First-principles data

Task: estimate the r2SCAN+rVV10 on rescaled rev-vdW-DF2 geometries result for a layer of atomic F on the Si-terminated tetragonal WSi2(112) surface (9.7 F/nm²) (remark: the same calculation in rev-vdW-DF2 missed its lab check on pure metals; metastable, as a structure with another adatom moved lies lower).
Answer: integral adsorption energy per F atom relative to gaseous HF − ½ H2, negative if exothermic -1.41 eV

Q: What does RPBE on rescaled rev-vdW-DF2 geometries give for a layer of F atoms adsorbed on the (110) surface of Mo3Si terminated by Si (10.3 F/nm²) (remark: the same calculation in rev-vdW-DF2 missed its lab check on pure metals; metastable, as a structure with another adatom moved lies lower)?
A: The integral adsorption energy per F atom relative to gaseous HF − ½ H2, negative if exothermic is -0.73 eV.